Calculated properties

[HSE06+D3] B2ClBr5 (Pm), at 2 GPa: calculated E_g (direct) = 5.072 eV
[r²SCAN] AuCuBrI (#156): formation energy per atom = -0.2 eV atom⁻¹